Calculated properties

Q: What does derived from HSE06, and from the study of self-trapping (r²SCAN, with the carrier's self-interaction removed), with any spin-orbit correction give for NaGe2N3 in Cmc21?
A: The computed band gap, with any spin-orbit shift, less the depth of the self-trapped hole's level is 2.84 eV.

Task: estimate the r²SCAN result for Sc₃ZnN in Pm3̄m.
Answer: net moment 0.00 μB/atom

Q: What does r²SCAN give for Co2N in Pnnm?
A: The energy of formation is 0.19 eV/atom.

Task: estimate the r²SCAN result for SmCuPb in P63mc.
Answer: volume 23.3 Å³/atom

Q: What does DD-RSH-CAM with spin-orbit coupling give for tetragonal zirconium oxysulfide?
A: The computed band gap is 1.57 eV.

Task: estimate the r²SCAN+rVV10 result for KNdTe₄ in P4/nbm.
Answer: density 5.54 g/cm³ and energy above competing phases -2 meV/atom

Task: estimate the a hydrogen-like model (on r²SCAN+rVV10's band mass) result for a H interstitial in wurtzite-stannite Ag₂HgSnS₄ (remark: a hydrogen-like estimate).
Answer: defect's deepest level, from the nearer band edge 0.01 eV and defect's donor level, below the conduction-band bottom 0.01 eV

Task: estimate the r²SCAN result for VW₂O₆ in P4₂/mnm.
Answer: volume 10.8 Å³/atom

Task: estimate the r²SCANh result for MgBe₂Te₃ in Cmc2₁.
Answer: computed least direct gap 3.51 eV, computed band gap with spin-orbit coupling 3.06 eV, density 4.56 g/cm³ and energy above competing phases 35 meV/atom

Q: What does r²SCAN give for NaBaYF₆ in P3?
A: The bulk modulus is 69 GPa.

Q: What does r²SCAN+rVV10 give for Hg₄Te₂SeS in I4̄?
A: The net moment is 0.00 μB/atom.

Task: estimate the r²SCAN result for NdPd₃Si₂ in Imma (remark: 4f moments left out; the magnetic order is undecided).
Answer: net moment 0.05 μB/atom

Q: What does r²SCAN give for antifluorite Rb2Te in Fm-3m?
A: The density is 3.17 g/cm³, the energy above competing phases is -168 meV/atom and the cohesive energy is 2.46 eV/atom.
Experiment gives Rb2Te (phase not stated) a density of 3.62 g/cm³ (pycnometric).

Task: estimate the HSE06 result for beta-silver orthovanadate.
Answer: computed least direct gap 2.35 eV and computed band gap with spin-orbit coupling 1.98 eV

Q: What does r²SCAN+rVV10 give for the Sc₃InS (010) surface in Pnma?
A: The surface energy is 1.48 J/m2.

Task: estimate the r²SCAN+rVV10 result for Hg₇Cd₈OsTe₈Se₈ in P1.
Answer: net moment 0.00 μB/atom